First-principles data

InSe (space group R3m), sheet, 3 layers | PBE+D3 | ionization energy 5.48 eV
Ag4WO4 (space group I4/mmm), (001) surface, 9.7 Å film | r2SCAN | ionization energy 5.41 eV
sapphire (Al2O3), (0001)-oriented surface, 8.7 Å thick film | PBE | ionization energy 6.50 eV
Ga3AlP3As (space group R3m), (11-20) surface, 7.8 Å film | PBEsol | ionization energy 5.35 eV
PbSe, (001)-oriented film, thickness ~9 Å, Sn replacing the outermost Pb atoms | PBEsol | ionization energy 4.33 eV
γ-In2S3 (space group P-3m1, no. 164), freestanding sheet, 2 layers thick | vdW-DF-cx | ionization energy 6.81 eV
wurtzite MgO (11-20) (space group P63mc, no. 186), 9.9 Å thick film | PBE | ionization energy 5.67 eV [observed: MgO (Fm-3m): ionisation energy = 9.1 eV (UPS)]
tetragonal SnF2 (001), 8.2 Å thick film | PBE | ionization energy 5.80 eV
rock salt RbH (110) (space group Fm-3m, no. 225), 8.4 Å thick film | PBEsol | ionization energy 3.14 eV
MgSiSb2 (space group Pna21), (010) surface, 13.5 Å film | PBE | ionization energy 4.86 eV
SnGeSb2Te5 (010) (space group Cm, no. 8), 12.2 Å thick film | HSE06 | ionization energy 4.82 eV
K2Na3Cl5 (space group I4/mmm), (100) surface, 6.3 Å film | PBEsol | ionization energy 5.84 eV